Q: What does PBEsol give for a carbon-on-magnesium substitution (CMg) in periclase (MgO) (charge -2, 2 unpaired electrons, C relaxed off the site, like an interstitial beside a vacancy)?
A: The length of the 4th to 5th shortest C···O contacts among O atoms neighboring C or its site before relaxation is 2.87 angstrom, the stretching constant k(C–O) for the 4th–5th nearest O among atoms neighboring C or its starting site is 1.4 eV/Å², the C–O distance (6th nearest O among the neighbors of C and of its original site) is 3.65 angstrom and the stretching constant k(C–O) for the 6th nearest O among atoms neighboring C or its starting site is -0.1 eV/Å².